According to DFT (r2SCAN), beta-Ag2Te (space group P21/c) has a total magnetic moment per atom of 0.00 μB per atom. According to r2SCANh, Mg$_{15}$Zn$_8$SnSe$_{16}$S$_8$ (space group P1) has a total magnetic moment per atom of 0.00 μB per atom. According to DFT (r2SCAN), Zn$_3$BeTe$_4$ (space group P-43m) has a total magnetic moment per atom of 0.00 μB per atom. According to r2SCAN+rVV10, Y$_3$Cu$_2$Ga (space group P-3m1) has a total magnetic moment per atom of 0.00 μB per atom. According to r2SCAN+rVV10, BaCrO4 (space group I41/a) has a total magnetic moment per atom of 0.00 μB per atom. According to DFT (r2SCAN), Nb$_{15}$VN$_{20}$ (space group Cm) has a total magnetic moment per atom of 0.00 μB per atom. According to DFT (r2SCAN), AsS2 (space group C2/m) has a total magnetic moment per atom of 0.00 μB per atom. At the r2SCAN+rVV10 level, Rb$_2$SiTe$_5$ (space group I4/mcm) shows a total magnetic moment per atom of 0.00 μB per atom. At the revTPSS level, Ba$_5$Zn$_6$ (space group Cmmm) shows a total magnetic moment per atom of 0.00 μB per atom. According to DFT (r2SCAN), Bi7Ga16CrS32 (space group I4) (remark: the magnetic order is undecided) has a total magnetic moment per atom of 0.05 μB per atom. According to DFT (r2SCAN), Sc$_3$PdSi$_3$ (space group Pnma) (remark: the magnetic order is undecided) has a total magnetic moment per atom of 0.03 μB per atom. According to DFT (LDA), orthorhombic platinum monosilicide (space group Pnma) has a total magnetic moment per atom of 0.00 μB per atom. At the HSEsol level, PbMg$_8$Cd$_{23}$Se$_{32}$ (space group P-42m) shows a total magnetic moment per atom of 0.00 μB per atom. According to DFT (r2SCAN), CaSc2Cu4Si4 (space group Immm) has a total magnetic moment per atom of 0.00 μB per atom. At the DFT (r2SCAN) level, PbZn$_{16}$Si$_7$O$_{40}$ (space group Cm) shows a total magnetic moment per atom of 0.00 μB per atom. According to DFT (r2SCAN), V$_{12}$FeGe$_3$ (space group Pmmm) has a total magnetic moment per atom of 0.04 μB per atom. At the r2SCAN+rVV10 level, Cs3Bi7Se12 (space group Cm) shows a total magnetic moment per atom of 0.00 μB per atom. According to rev-vdW-DF2, BaCu (space group R-3m) has a total magnetic moment per atom of 0.00 μB per atom. According to r2SCAN+rVV10, Sc$_2$Ti$_3$Si$_4$ (space group P2$_1$/c) has a total magnetic moment per atom of 0.00 μB per atom. According to DFT (r2SCAN), NbMo$_2$Si$_6$ (space group I4/mmm) has a total magnetic moment per atom of 0.00 μB per atom. According to DFT-PBEsol, La$_{16}$MnCu$_{15}$Sb$_{32}$ (space group I-42m) has a total magnetic moment per atom of 0.00 μB per atom. According to DFT (r2SCAN), Cu3Au-type Ni$_3$In has a total magnetic moment per atom of 0.23 μB per atom. At the r2SCAN+rVV10 level, Cs$_4$KLiGa$_2$F$_{12}$ (space group R-3m) shows a total magnetic moment per atom of 0.00 μB per atom. At the DFT (r2SCAN) level, Ti2ZnC (space group P63/mmc) shows a total magnetic moment per atom of 0.00 μB per atom.